Computed values

formula  space group  case  method  result
zircon-type ScVO4  I41/amd  -3.6% uniaxial strain along [001]  TPSS  median energy of the optical transitions 6.691 eV
Ti2Cl3Br3  Amm2, #38  +3% biaxial strain in the (010) plane  rSCAN  median energy of the optical transitions 4.134 eV
CsTlSe  P4/nmm, #129  -  DFT (PBEsol)  median energy of the optical transitions 3.620 eV
perovskite yttrium scandate  -  +0.5% uniaxial strain along [100]  r2SCAN meta-GGA  median energy of the optical transitions 8.847 eV; energy relative to the unstrained cell 0.227 meV/atom; uniaxial stress, positive in tension 1.331 GPa